* NaAgAu2Se2 (C2/m): DFT (PBEsol) bulk modulus 21 GPa
* Mg$_2$PbH$_6$ (P4/mmm, tetragonal): PET-OMAD-S (machine-learned potential) bulk modulus 44 GPa
* SnInCa$_2$ (P4/mmm, tetragonal): HSE06 hybrid DFT bulk modulus 38 GPa
* chromium diarsenide (Pnnm, orthorhombic): SevenNet-0 (machine-learned potential) (remark: not the ground state; doubtful: it relaxed to a cell whose proportions differ from the given one's by over 8%) bulk modulus 127 GPa
* ordered Ag$_2$Te$_{0.5}$Se$_{2.5}$ (I4/m, tetragonal): DFT (PBEsol) bulk modulus 80 GPa
* TaRbOI3Br (P1, No. 1): rVV10 bulk modulus 21 GPa
* Pt$_3$Ti$_5$ (Cmmm, orthorhombic): HSE06 hybrid DFT bulk modulus 188 GPa
* ordered Mg$_{0.2}$Hg$_{0.8}$Se$_{0.4}$Te$_{0.6}$ (I$\bar{4}$m2, tetragonal): DFT (PBEsol) bulk modulus 44 GPa
* Ca6SiGeO2 (Fm-3m): DFT-LDA bulk modulus 71 GPa
* Sn$_3$LaP$_4$ (Pm$\bar{3}$m, cubic): DFT-LDA bulk modulus 79 GPa
* SnAl$_2$ZnO$_6$ (R3, rhombohedral): rigid-ion Morse (force field) bulk modulus 205 GPa
* RbCsZnO2 (I4mm): N12 bulk modulus 23 GPa